Simulation summary

Task: estimate the DFT (r2SCAN) result for Nb3Ru2Al7 [No. 69].
Answer: longest Al bond length in the first coordination shell 2.846 Å

Task: estimate the DFT-PBE result for InAlN2 [Pmc21] (+0.8% biaxial strain in the (001) plane).
Answer: longest Al bond length in the first coordination shell 1.956 Å and strain component in the direction normal to (001) -0.469 %

Task: estimate the DFT-PBE result for InAl5 [No. 12] (+3% axial strain in the [001] direction).
Answer: longest Al bond length in the first coordination shell 3.112 Å and average strain perpendicular to the loading direction -1.489 %

Task: estimate the PBE+D3(BJ) result for AlB3N4 [Imm2] (at 4 GPa).
Answer: longest Al bond length in the first coordination shell 1.689 Å and volume change -9.018 %

Q: What does DFT (r2SCAN) give for RuCuAl4 [No. 65] (-1% (100) biaxial strain)?
A: The longest Al bond length in the first coordination shell is 3.133 Å and the strain component in the direction normal to (100) is 0.869 %.

Task: estimate the DFT (LDA) result for Ir4CoCu4Al7 [No. 35].
Answer: longest Al bond length in the first coordination shell 3.089 Å

Task: estimate the DFT-PBEsol result for Cu2InAlO4 [P2/m] (+0.75% uniaxial strain along [010]).
Answer: longest Al bond length in the first coordination shell 1.987 Å and average strain perpendicular to the loading direction -0.159 %

Q: What does DFT-PBE give for Be5Fe2Al4 [No. 12] (-1.2% (001) biaxial strain)?
A: The longest Al bond length in the first coordination shell is 2.979 Å and the strain component in the direction normal to (001) is 0.563 %.